Hf<sub>2</sub>S<sub>2</sub>Se<sub>4</sub>W [P3m1]
functional: HSE06+D3(BJ)
remark: doubtful: it includes the strain energy of another functional's geometry
heat of formation: -1.06 eV per atom

Ta4V2FeCo [P4/mmm]
functional: DFT (r2SCAN)
remark: doubtful: it includes the strain energy of another functional's geometry
heat of formation: -0.06 eV per atom

Al<sub>2</sub>As<sub>5</sub>In<sub>6</sub>P<sub>3</sub> [R3m]
functional: PET-OMat-S (machine-learned potential)
heat of formation: -0.28 eV per atom

Se<sub>10</sub>Ta<sub>4</sub>W [R3m]
functional: r²SCAN+rVV10
heat of formation: -0.86 eV per atom